Ge3AsP2 in C2/m, In substituting for Ge (next to 1 Ge and 3 P), 1 in 18 / HSE06+D3(BJ) (remark: doubtful) / net magnetic moment of the simulation cell (spin only): 0.500 μ_B / highest spin magnetic moment among all atomic sites: 0.050 μ_B
rhombohedral Ge2Bi2Te5 in R3m, In atom occupying a Ge lattice site (site 2 of 2), 1 out of 8 / rVV10 (remark: doubtful) / net magnetic moment of the simulation cell (spin only): 0.332 μ_B / highest spin magnetic moment among all atomic sites: 0.041 μ_B
Na2LiIrCl6 in R3, neutral Li vacancy, 40-atom cell / DFT (LDA) / net magnetic moment of the simulation cell (spin only): 0.961 μ_B / highest spin magnetic moment among all atomic sites: 0.176 μ_B
orthorhombic ordered Cd0.5Zn0.5S in Pmm2, neutral Cd vacancy defect (site 1 of 2), 24-site supercell / DFT (r2SCAN) (remark: doubtful: the moment doesn't fit the electron count, so bands are partly filled on this k-mesh) / net magnetic moment of the simulation cell (spin only): 1.557 μ_B / highest spin magnetic moment among all atomic sites: 0.219 μ_B